Computed values

Task: estimate the r2SCAN result for a neutral Mo vacancy (site 2 of 2) in TiMoSiC3 (space group P3m1) (48-atom cell, from the pure elements).
Answer: energy of formation 2.79 eV

Q: What does AM05 give for a neutral Pd vacancy in BaLaPd2As2 (space group P-3m1) (24-atom cell, from the pure elements) (remark: doubtful: it includes the strain energy of another functional's geometry)?
A: The energy of formation is 1.21 eV.

Task: estimate the r²SCAN+SOC result for the point defect C_N⁰ in hexagonal C1 Mo1 N1 Nb1 (space group P6̄m2, #187) (32-atom cell, from the pure elements) (remark: doubtful: it includes the strain energy of another functional's geometry).
Answer: energy of formation 1.53 eV

Task: estimate the PBEsol result for the point defect V_Ta⁰ in hexagonal Al1 C2 Ta2 Ti1 (space group P6₃/mmc, #194) (48-atom cell, from the pure elements).
Answer: energy of formation 4.66 eV

Task: estimate the LDA result for the point defect K_Na⁰ in tetragonal K1 Mg2 Na1 P2 (space group P4mm, #99) (24-atom cell, from the pure elements).
Answer: energy of formation -0.24 eV

Task: estimate the SOGGA result for the point defect V_Zr⁰ (site 2 of 2) in trigonal O9 Pb3 Ti1 Zr2 (space group P3m1, #156) (30-atom cell, from the pure elements) (remark: doubtful: it includes the strain energy of another functional's geometry).
Answer: energy of formation 15.08 eV

Q: What does PBEsol give for the point defect V_Si⁰ (site 3 of 5) in trigonal C6 Mo1 Si5 (space group P3m1, #156) (48-atom cell, from the pure elements)?
A: The energy of formation is 7.09 eV.

Task: estimate the r2SCAN result for the point defect Fᵢ⁰ in triclinic Pb6 S1 Se2 Te3 (space group P1, #1) (24-atom cell, from the pure elements) (remark: doubtful: it includes the strain energy of another functional's geometry).
Answer: energy of formation -2.19 eV

Q: What does HSE06 give for the point defect Al_Sc⁰ in tetragonal Al5 Mn2 Sc1 (space group I4/mmm, #139) (32-atom cell, from the pure elements) (remark: doubtful: it includes the strain energy of another functional's geometry)?
A: The energy of formation is 2.63 eV.

Task: estimate the PBEsol result for a neutral Rh vacancy in YRhPtSi2 (space group I-4m2) (25-atom cell, from the pure elements).
Answer: energy of formation 1.92 eV

Task: estimate the PET-OMat-S (machine-learned potential) result for the point defect V_Cu⁰ (site 3 of 3) in tetragonal As3 Cu4 Ge1 Sr2 (space group P4̄m2, #115) (30-atom cell, from the pure elements).
Answer: energy of formation 0.47 eV

Q: What does r2SCAN give for the point defect V_La⁰ in tetragonal La2 Pd9 Zr1 (space group P4/mmm, #123) (24-atom cell, from the pure elements)?
A: The energy of formation is 4.90 eV.